Relaxed structures from a DFT study of In on Hf's site near the interface of amorphous HfO2 on amorphous InGaZn4O7

They can include metastable forms and reference structures, such as a clean host or a free molecule. Learned potentials proposed many of the starting structures, and made any amorphous part.

A periodic cell (Ga22Hf79In23O314Zn88, charge -1), relaxed in HSE06:
526
Lattice="11 11 0 -11 11 0 0 0 26.5684" pbc="T T T"
O -6.567 8.657 0.013
O 3.035 6.568 0.504
O 3.031 17.483 0.541
O 0.075 18.204 0.61
O -0.065 7.048 0.654
In 1.44 2.66 0.82
O 6.511 8.953 0.824
In 1.586 13.631 0.821
O -4.217 9.027 0.908
O -1.241 9.546 1.007
Zn 0.058 10.964 0.963
O -1.342 20.551 0.962
Zn 0.06 21.916 1
Zn -3.576 7.19 1.11
Zn 2.787 8.417 1.102
O 1.867 10.088 1.091
Zn -3.708 18.173 1.14
Zn -8.161 8.429 1.221
O -9.149 10.058 1.187
O -4.789 5.653 1.32
O -4.846 16.593 1.349
O 1.431 4.624 1.393
Zn -5.064 12.827 1.417
Zn 5.911 12.953 1.437
O 1.346 15.571 1.416
In 7.838 10.511 1.525
O -5.835 11.026 1.515
O 5.304 11.081 1.499
In -3.005 10.549 1.586
Zn 4.35 6.037 1.856
Zn 3.366 11.188 1.88
Zn 4.418 17.063 1.904
O -0.162 1.679 2
Zn -7.713 11.13 2.047
O -0.11 12.699 2.001
Zn -0.827 7.937 2.232
Zn -0.832 18.962 2.221
O -3.169 12.47 2.314
O 7.781 12.468 2.261
O -8.415 12.919 2.433
Zn -5.469 9.231 2.457
Zn 5.448 9.278 2.535
O 2.661 12.925 2.451
O 4.134 7.919 2.631
O -5.615 14.245 2.604
O -2.119 4.162 2.715
Zn -4.084 4.48 2.721
O -6.808 7.906 2.729
O 5.41 14.327 2.685
O -2.129 15.168 2.698
Zn -4.114 15.4 2.718
Ga -1.743 2.391 2.757
O -2.577 7.287 2.84
Ga -1.688 13.415 2.762
O -2.59 18.296 2.794
Zn 1.46 5.25 3.172
Zn 1.462 16.239 3.185
O 7.032 9.973 3.543
O 3.454 5.528 3.587
O -3.968 9.991 3.581
O 3.443 16.529 3.596
Zn 0.958 1.898 3.698
O 0.107 6.529 3.721
Zn 0.996 12.889 3.691
In -7.299 14.256 3.705
O 0.089 17.522 3.689
O 3.988 10.571 3.846
In 3.717 14.288 3.76
O -7.073 10.613 3.939
O -0.71 9.195 3.976
O -0.718 20.179 3.952
In -1.997 16.737 4.136
In -1.974 5.736 4.161
O 1.699 3.597 4.386
Ga 3.703 7.233 4.36
Zn -2.806 8.701 4.443
Zn 8.199 8.7 4.431
Zn -5.276 11.259 4.368
Zn 5.751 11.294 4.356
O 1.708 14.592 4.402
Ga 3.701 18.213 4.427
O -1.071 1.889 4.486
O -1.038 12.901 4.494
O 2.21 8.389 4.619
O -3.948 15.899 4.632
O 2.193 19.371 4.624
O -3.93 4.911 4.658
Zn -0.876 10.973 4.722
Zn 10.132 10.96 4.719
Ga 0.423 7.968 4.828
Ga 0.407 18.947 4.816
O -6.054 13.113 5.047
Ga 2.776 10.106 5.104
O -9.737 11.348 5.087
O 1.318 11.372 5.071
O 4.951 13.096 5.059
Ga -8.272 10.083 5.161
O 5.063 7.504 5.543
Zn -4.696 14.394 5.503
Zn 6.312 14.393 5.495
O -5.952 7.464 5.624
O -2.761 7.225 5.705
O -2.773 18.213 5.681
Zn 0.968 4.661 5.912
O -1.022 4.955 5.882
Zn 0.965 15.668 5.922
O -1.027 15.96 5.863
Zn -4.543 17.19 6.046
Zn -1.483 3.058 6.09
Zn -4.517 6.183 6.09
O 8.89 10.443 6.111
O -2.109 10.464 6.124
Zn -1.48 14.061 6.094
O 6.023 10.887 6.327
O -5.003 10.887 6.353
O 2.198 5.998 6.491
O 2.212 17.007 6.472
O 0.026 7.936 6.606
O 0.016 18.928 6.596
Ga 1.163 1.344 6.667
Zn 5.35 9.025 6.741
Ga 1.18 12.361 6.654
O -3.272 13.443 6.737
O 7.733 13.437 6.738
Zn -5.659 9.02 6.764
O 3.405 9.724 6.817
Zn -6.368 12.303 6.772
Zn 4.642 12.278 6.787
O 0.405 2.97 6.921
O -7.645 9.643 6.858
Ga -3.347 11.533 6.947
Ga 7.669 11.529 6.944
O 0.406 13.981 6.928
O -5.65 15.586 6.907
O 5.339 15.556 6.91
In -1.575 6.569 7.341
In -1.582 17.559 7.332
Zn -0.857 9.576 7.37
O -8.18 12.187 7.443
Zn -0.864 20.566 7.369
Zn 3.652 5.256 7.51
O 2.825 12.226 7.458
Zn 3.659 16.27 7.518
O 0.135 0.251 7.734
Zn 1.799 7.464 7.728
O 0.156 11.26 7.72
Zn 1.836 18.496 7.703
O -3.372 5.52 8.021
O -3.359 16.514 8.034
O 6.31 8.337 8.34
O -4.677 8.341 8.351
Ga 2.668 10.456 8.448
In -4.425 14.667 8.428
In 6.567 14.665 8.432
Ga -8.34 10.441 8.469
O -5.756 13.03 8.493
O 5.247 13.021 8.502
Zn 0.64 3.89 8.714
O -0.296 5.602 8.729
O 7.688 11.248 8.748
Zn 0.646 14.898 8.723
O -0.312 16.595 8.735
O -1.615 8.402 8.77
O 1.494 9.053 8.829
O -3.317 11.258 8.751
O -1.636 19.391 8.763
O 1.475 20.044 8.848
O 2.601 4.114 8.948
O 3.487 6.869 8.91
O 3.499 17.872 8.903
O 2.603 15.13 8.964
Zn -7.687 13.327 9.223
Zn 3.315 13.338 9.227
Ga 0.262 11.915 9.449
Ga 0.256 0.904 9.462
Zn -6.372 8.342 9.483
Zn 4.62 8.343 9.467
In -4.263 6.458 9.63
O -6.804 10.242 9.601
O 4.196 10.242 9.591
Zn -5.261 11.544 9.624
Zn 5.736 11.541 9.63
In -4.263 17.447 9.636
O -0.298 2.577 9.809
In -3.304 9.342 9.814
In 7.678 9.334 9.813
O -0.288 13.584 9.818
O -8.951 11.728 9.85
O 2.05 11.724 9.853
O -5.631 15.872 10.048
O 5.375 15.882 10.062
In -0.044 8.957 10.303
In -0.077 19.933 10.294
O -0.877 10.883 10.399
O 10.119 10.865 10.405
Zn 8.264 12.329 10.445
O -3.618 14.101 10.405
O 7.373 14.099 10.401
In 3.327 5.476 10.478
Ga -0.714 5.927 10.466
Zn -2.73 12.333 10.457
In 3.333 16.488 10.492
Ga -0.729 16.909 10.473
O -2.558 6.115 10.877
O -4.914 7.998 10.862
O 6.061 7.98 10.859
O -2.57 17.099 10.899
O -6.904 13.053 11.039
O 4.086 13.063 11.049
O 0.532 7.131 11.056
O -4.091 10.98 11.099
O 6.9 10.973 11.099
O 0.503 18.125 11.074
Zn -5.408 14.313 11.367
Zn 5.582 14.321 11.382
O -2.05 8.874 11.494
In 3.34 10.949 11.537
In -7.655 10.954 11.543
O -2.075 19.862 11.496
Zn -2.565 4.253 11.611
Zn -2.568 15.24 11.647
O -0.566 4.544 11.694
O -0.568 15.535 11.709
Zn -0.232 2.611 11.771
Zn -0.233 13.602 11.782
O -9.396 9.788 11.936
O 1.602 9.77 11.924
O 3.724 17.94 12.039
O 2.305 4.572 12.077
O 3.728 6.878 12.1
O 2.32 15.588 12.109
Zn 2.062 7.922 12.18
Zn 2.051 18.935 12.165
Zn -1.562 10.605 12.279
Zn 9.429 10.595 12.276
O -1.911 12.578 12.334
O 9.088 12.573 12.305
Zn -8.235 13.642 12.397
Zn 2.749 13.64 12.403
Zn -2.676 7.39 12.542
Ga -5.823 7.947 12.588
Ga 5.177 7.929 12.6
O -6.254 9.738 12.593
O 4.731 9.717 12.582
Zn -2.677 18.374 12.56
O 1.036 1.79 12.941
Zn -4.591 10.776 12.964
Zn 6.386 10.767 12.963
O 1.027 12.789 12.965
Zn 0.564 5.419 13.076
Zn 0.564 16.422 13.083
O -5.843 14.987 13.162
O 5.143 14.994 13.184
O -4.428 7.033 13.409
O 6.568 7.019 13.429
O -2.827 4.074 13.526
O -7.259 11.921 13.46
O 3.735 11.905 13.461
Zn 3.491 5.085 13.608
O -2.818 15.068 13.568
Zn -9.943 10.814 13.693
Zn 1.069 10.819 13.701
Zn 3.465 16.038 13.687
O 1.403 7.083 13.784
O -4.435 12.604 13.811
O 6.54 12.605 13.795
O 1.42 18.086 13.778
Zn -4.508 5.09 13.943
O -1.429 6.637 13.858
O -0.774 9.942 13.913
Ga -2.702 13.244 13.93
Ga 8.27 13.248 13.873
O -1.424 17.621 13.873
O -0.783 20.926 13.909
Zn -4.513 16.072 13.976
O -3.774 9.595 14.303
O 7.198 9.597 14.316
O 2.956 3.171 14.389
Zn -0.239 8.082 14.372
O 2.938 14.15 14.396
Zn -0.236 19.07 14.365
O -0.077 4.208 14.595
Zn -6.907 10.248 14.609
Zn 4.089 10.236 14.618
O -0.068 15.218 14.616
O -6.447 8.182 14.706
O 4.549 8.187 14.723
Hf -6.18 13.227 14.679
Hf 4.802 13.213 14.695
Hf 1.128 2.632 14.95
O -8.787 9.689 14.882
O 2.205 9.671 14.872
Hf 1.116 13.63 14.987
O -1.635 12.517 15.241
O 9.316 12.499 15.186
Hf -1.733 5.214 15.294
Hf -1.731 16.194 15.316
O 3.135 5.725 15.415
Hf 2.607 7.677 15.427
Hf -2.199 10.3 15.438
Hf 8.783 10.28 15.435
Hf 2.621 18.684 15.414
Hf -4.441 7.846 15.53
O 3.103 16.722 15.481
O -3.735 5.874 15.58
Hf 6.538 7.839 15.556
O -10.02 11.8 15.585
O 1.019 11.794 15.604
O -3.728 16.87 15.605
O -6.219 11.684 16.03
O 4.788 11.67 16.027
O -5.881 14.753 16.032
O -2.497 8.328 16.137
O 5.06 14.736 16.066
O -2.5 19.311 16.131
O -2.834 3.724 16.188
O 0.681 7.913 16.174
O -2.816 14.707 16.242
O 0.69 18.91 16.162
O 7.578 11.422 16.604
O -3.448 11.464 16.551
O -0.702 9.948 16.697
O -0.711 20.938 16.702
O 1.815 3.248 16.753
O 1.827 14.254 16.79
Hf -9.657 10.216 16.861
Hf 1.353 10.218 16.88
O -1.203 5.991 17.034
O -5.564 6.594 17.011
O 5.436 6.606 17.028
O -5.087 9.122 17.01
O 5.896 9.105 17.045
Hf 3.364 4.58 17.087
O -1.2 16.967 17.07
O -8.027 8.752 17.158
O 2.955 8.768 17.157
Hf 8.745 13.071 17.22
Hf 3.373 15.592 17.17
Hf -2.279 13.047 17.33
Hf -4.39 4.71 17.361
Hf -4.379 15.743 17.38
Hf -0.835 7.961 17.526
Hf -0.827 18.943 17.515
Hf -5.133 11.097 17.665
Hf 5.855 11.063 17.69
O -0.748 3.475 18.011
O -9.064 11.648 18.084
O 1.986 11.636 18.105
O -0.734 14.465 18.105
O 2.95 6.213 18.226
Hf -6.457 7.949 18.176
Hf 4.485 7.936 18.204
O -0.864 0.997 18.319
O -0.794 11.997 18.327
O 7.258 13.844 18.323
O -3.691 13.998 18.427
O -6.107 15.309 18.447
O 3.016 17.241 18.35
Hf 0.908 2.265 18.483
Hf 0.948 13.246 18.511
O 4.912 15.292 18.512
O -3.288 5.788 18.686
O 0.496 9.265 18.683
O 0.511 20.235 18.658
O -3.276 16.872 18.764
O -2.18 19.638 18.939
O -2.177 8.712 18.952
O -6.246 9.912 18.974
O 4.696 9.907 18.988
O -3.417 11.472 18.995
O 2.326 3.778 19.08
Hf -1.418 5.099 19.127
O 0.156 6.656 19.127
O 7.456 11.257 19.078
O 2.357 14.811 19.126
O -5.897 12.51 19.159
O 5.111 12.505 19.232
Hf -1.384 16.098 19.171
O 0.201 17.647 19.166
Hf 9.314 10.602 19.595
Hf -1.638 10.654 19.663
O 5.634 7.422 19.844
O -5.303 7.499 19.846
Hf 1.811 5.661 19.976
Hf -6.786 14.251 20.017
Hf 1.851 16.677 20.045
Hf 4.207 14.244 20.101
Hf -3.281 7.744 20.339
Hf 7.22 13.022 20.346
Hf -3.328 18.607 20.254
O -2.326 3.628 20.361
Hf -3.729 13.11 20.425
O 0.655 2.008 20.5
O 2.774 7.565 20.498
Hf 1.166 8.903 20.474
O 0.75 12.974 20.518
O -2.269 14.69 20.494
Hf 1.156 19.897 20.463
Hf -6.574 11.037 20.563
Hf 4.434 11.027 20.604
O -0.037 4.642 20.699
O -8.541 10.381 20.714
O 0.022 15.657 20.738
O 2.737 18.552 20.691
O 2.491 10.351 20.824
O -2 6.4 20.906
O 8.985 12.129 20.868
O -1.951 12.218 20.921
O -1.958 17.391 20.922
O -0.136 21.371 21.047
O 3.434 4.878 21.054
O -0.097 10.402 21.102
O 5.909 14.451 21.11
O -5.105 14.558 21.066
O -7.601 12.727 21.179
O 3.424 15.84 21.235
O 8.33 9.458 21.276
O -2.681 9.598 21.272
O 3.413 12.713 21.254
O -4.793 11.588 21.416
Hf -0.97 2.754 21.546
O 6.212 11.571 21.506
Hf -0.802 13.79 21.547
Hf 4.639 7.437 21.67
Hf -6.245 7.457 21.686
O 4.901 9.463 21.821
O -6.169 9.513 21.873
Hf -9.354 11.861 21.906
O 0.042 7.952 21.996
Hf 1.689 11.806 22.044
O 0.017 18.969 22.047
O 1.448 5.927 22.239
O 6.743 7.781 22.195
O -4.197 7.991 22.223
Hf -0.729 5.888 22.413
O 1.389 16.9 22.359
O -5.338 5.884 22.481
Hf -0.777 16.936 22.462
Hf 6.773 9.944 22.583
O 5.161 5.792 22.691
Hf -4.3 10.079 22.681
O -3.379 13.569 22.704
O 7.842 13.603 22.655
O 1.753 3.144 22.891
O 1.594 14.018 22.887
Hf -0.95 20.949 22.941
O -0.136 1.175 22.965
Hf 2.993 4.624 23.018
Hf -0.948 10.044 23.023
O -0.148 12.185 23.018
Hf -4.542 15.194 22.997
Hf 6.527 15.172 22.968
O -9.563 9.755 23.093
Hf 2.797 15.509 23.139
O -0.678 3.957 23.18
O 1.369 9.758 23.214
O -0.767 15.005 23.21
O 3.487 7.796 23.311
O -2.728 5.565 23.425
O -7.356 7.562 23.378
O -2.842 16.599 23.394
Hf 1.508 7.673 23.489
O 8.348 10.945 23.494
Hf 1.6 18.693 23.465
O -2.674 11.002 23.55
O -6.376 14.426 23.627
O 4.589 14.598 23.638
O -1.964 8.409 23.84
O -8.572 11.945 23.838
O -2.016 19.352 23.839
O 2.605 11.816 23.908
Hf -3.663 7.23 24.208
O -5.263 11.634 24.269
Hf -3.736 18.248 24.252
O -0.114 6.602 24.41
O 5.661 11.793 24.397
Hf 0.544 2.531 24.497
O -4.778 8.996 24.501
O 6.264 9.073 24.456
O 0.002 17.783 24.523
O 2.489 5.787 24.627
Hf -3.322 12.583 24.629
Hf 7.786 12.555 24.586
Hf 0.405 13.509 24.59
O 2.487 16.799 24.719
Zn -1.829 4.212 24.872
Hf -6.944 12.92 24.898
Hf 4.073 13.041 24.947
Zn -1.918 15.227 24.915
O -0.243 20.869 24.923
O -0.329 10.053 25.007
O 7.199 14.631 24.951
O -3.818 14.675 24.98
O -1.454 2.179 25.099
Hf -9.148 10.463 25.134
O -5.254 6.221 25.191
In 4.055 7.152 25.248
O -1.523 13.173 25.163
O 5.825 6.181 25.261
Hf 1.992 10.373 25.317
O 2.11 19.417 25.316
Hf -6.993 7.188 25.378
O 1.427 8.278 25.445
O 2.327 14.165 25.435
O 2.419 3 25.553
O 0.047 4.156 25.745
Hf -0.874 8.225 25.681
O -0.082 15.236 25.73
Hf -1.025 19.203 25.731
O -7.301 11.085 25.826
O 3.85 9.083 25.942
O -2.634 7.168 25.969
Hf -5.391 10.252 26.037
Hf 5.514 10.365 25.978
O -2.685 18.134 26.026
O 0.832 1.018 26.063
O 0.904 12.068 26.081
O 7.359 11.388 26.24
O 3.646 11.488 26.177
Zn 6.005 15.532 26.247
Hf 1.154 5.778 26.286
O -3.709 11.471 26.344
Zn -5.066 15.457 26.294
Hf 1.136 16.726 26.32
O -5.863 13.668 26.393
O 5.064 13.862 26.485
